Simulation summary

Pb3HgSnS5 [I4mm], pressure: 1 GPa; GGA-PBEsol; theoretical band gap 0.00 eV